We ran optB86b-vdW on stannite Cu2CdSiTe4 (space group I-42m) and found that its density is 5.74 g cm⁻³ and its energy above the convex hull of competing phases is 8 meV atom⁻¹. When Cu2CdSiTe4 (I-42m) is measured, the density is 5.8811 g/cm³ (tetragonal, calculated from X-ray cell).
We ran r2SCAN meta-GGA on Ta₃V₇Si₆ (space group P-62m) and found that its density is 7.97 g cm⁻³, its energy above the convex hull of competing phases is 20 meV atom⁻¹, its E_coh is 5.89 eV/atom and its density of states at the Fermi level is 0.53 per eV per atom.
We ran r2SCAN meta-GGA on PtSc₇Mo₁₂O₄₈ (space group P1) and found that its density is 3.29 g cm⁻³, its energy above the convex hull of competing phases is 19 meV atom⁻¹ and its E_coh is 6.02 eV/atom.
We ran DFT (PBEsol) on HfNi₄Pd (space group F-43m) and found that its density is 11.61 g cm⁻³, its energy above the convex hull of competing phases is -29 meV atom⁻¹ and its density of states at the Fermi level is 1.14 per eV per atom.
When BaSi(PO4)2 (space group C2/m) is calculated with r2SCAN meta-GGA, the density is 3.93 g cm⁻³, the energy above the convex hull of competing phases is -19 meV atom⁻¹ and the E_coh is 5.85 eV/atom.
When Ti₃GeC₂ (space group P6₃/mmc) is calculated with r2SCAN meta-GGA, the density is 5.42 g cm⁻³, the energy above the convex hull of competing phases is -9 meV atom⁻¹, the E_coh is 6.47 eV/atom and the density of states at the Fermi level is 0.33 per eV per atom. Experimentally, Ti3GeC2 (P63/mmc) has a density of 5.55 g/cm³ (theoretical density from lattice parameters).
We ran vdW-DF-cx on Sr₂Bi₂Se₅ (space group P-3m1) and found that its density is 6.26 g cm⁻³ and its energy above the convex hull of competing phases is 31 meV atom⁻¹.
When Sc₂MgN (space group P6₃/mmc) is calculated with r2SCAN meta-GGA, the density is 2.99 g cm⁻³, the energy above the convex hull of competing phases is 48 meV atom⁻¹, the E_coh is 4.71 eV/atom and the density of states at the Fermi level is 0.51 per eV per atom.
We ran r2SCAN+rVV10 on SnSe2 (space group P21/c) and found that its density is 4.60 g cm⁻³, its energy above the convex hull of competing phases is 86 meV atom⁻¹ and its E_coh is 3.31 eV/atom. In the lab, SnSe2 (P-3m1) shows a cohesive energy of 3.03 eV per atom (heats of formation). In the lab, SnSe2 (trigonal, P-3m1) shows a density of 6.01 g/cm³.
When Ir2SnSb (space group Pmc21) is calculated with r2SCAN+rVV10, the density is 13.82 g cm⁻³, the energy above the convex hull of competing phases is 17 meV atom⁻¹, the E_coh is 5.64 eV/atom and the density of states at the Fermi level is 0.21 per eV per atom.
When tetragonal chromium monoboride is calculated with r2SCAN meta-GGA, the density is 6.33 g cm⁻³, the energy above the convex hull of competing phases is -60 meV atom⁻¹, the E_coh is 5.26 eV/atom and the density of states at the Fermi level is 0.47 per eV per atom. As measured, it has a density of 6200 kg/m³ (tetragonal).
We ran r2SCAN+rVV10 on Sc₅Ge₃ (space group P6₃/mcm) and found that its density is 4.61 g cm⁻³, its energy above the convex hull of competing phases is -103 meV atom⁻¹, its E_coh is 5.10 eV/atom and its density of states at the Fermi level is 0.54 per eV per atom.
When CrGe (chromium monogermanide) (space group P2₁3) is calculated with r2SCAN meta-GGA, the density is 7.06 g cm⁻³, the energy above the convex hull of competing phases is 69 meV atom⁻¹, the E_coh is 3.62 eV/atom and the density of states at the Fermi level is 0.36 per eV per atom.
We ran r2SCAN meta-GGA on CaCu₂Al (space group P6₃/mmc) and found that its density is 4.20 g cm⁻³, its energy above the convex hull of competing phases is -12 meV atom⁻¹, its E_coh is 3.65 eV/atom and its density of states at the Fermi level is 0.39 per eV per atom.
We ran r2SCAN+rVV10 on huanzalaite (magnesium tungstate) and found that its density is 6.96 g cm⁻³, its energy above the convex hull of competing phases is -110 meV atom⁻¹ and its E_coh is 6.30 eV/atom. Experiment gives it a density of 6841 kg/m³.
When LiCo₁₁Ga₂₄ (space group I4/mmm) is calculated with r2SCAN meta-GGA, the density is 7.30 g cm⁻³, the energy above the convex hull of competing phases is 22 meV atom⁻¹, the E_coh is 3.57 eV/atom and the density of states at the Fermi level is 0.47 per eV per atom.
We ran r2SCAN+rVV10 on CaNb₄O₈ (space group Cm) and found that its density is 5.65 g cm⁻³, its energy above the convex hull of competing phases is -9 meV atom⁻¹, its E_coh is 6.93 eV/atom and its density of states at the Fermi level is 0.21 per eV per atom.
When V₂O₅ (vanadium pentoxide) (space group Pnma) is calculated with r2SCAN+D4, the density is 3.44 g cm⁻³ and the energy above the convex hull of competing phases is 28 meV atom⁻¹. Measurements on V2O5 (orthorhombic, Pmmn) find a density of 3.35 g/cm³ (theoretical density).
When Na2Mg(CO3)2 (space group R-3) is calculated with r2SCAN meta-GGA, the density is 2.77 g cm⁻³, the energy above the convex hull of competing phases is -9 meV atom⁻¹ and the E_coh is 5.32 eV/atom. As measured, it has a density of 2.73 g/cm³ (eitelite).
When BaRhSb₂ (space group Cmcm) is calculated with r2SCAN meta-GGA, the density is 7.32 g cm⁻³, the energy above the convex hull of competing phases is -5 meV atom⁻¹, the E_coh is 4.03 eV/atom and the density of states at the Fermi level is 0.44 per eV per atom.
When Mn₂Fe₃Ga₃ (space group Pmmm) is calculated with r2SCAN meta-GGA, the density is 7.80 g cm⁻³, the energy above the convex hull of competing phases is 48 meV atom⁻¹, the E_coh is 3.75 eV/atom and the density of states at the Fermi level is 0.52 per eV per atom.
We ran HSE06 hybrid DFT on NiAl15W8O48 (space group P312) and found that its density is 6.72 g cm⁻³.
We ran r2SCAN meta-GGA on MgCr2S4 (space group Fd-3m) and found that its density is 3.23 g cm⁻³, its energy above the convex hull of competing phases is -23 meV atom⁻¹ and its E_coh is 4.18 eV/atom.
We ran r2SCAN+rVV10 on 2H-tungsten disulfide (space group P6₃/mmc) (spin polarisation off) and found that its density is 7.48 g cm⁻³ and its E_coh is 5.76 eV/atom. In the lab, WS2 (P63/mmc) shows a cohesive energy of 5.78 eV per atom. In the lab, WS2 (hexagonal, P63/mmc) shows a density of 7.5 g/cm³ (298 K).